Simulation summary

crystal & case & functional & remark & ¹⁷O quadrupole coupling C_Q (eQV_zz/h) [MHz] \\
\hline
amorphous InGaZnO$_4$ & O atom (bonded to 1 In, 1 Ga and 2 Zn; 3.53 Å from the defect) at interstitial H (charge -1; as H on metal; nearest metals Ga at 1.6 Å, Zn at 2.9 Å, Ga at 3.2 Å, In at 3.2 Å and Ga at 3.3 Å) & HSE06 on r²SCAN geometries & such values missed their lab check; a learned potential made the glass; usually not the lowest form at this charge & -3.69 \\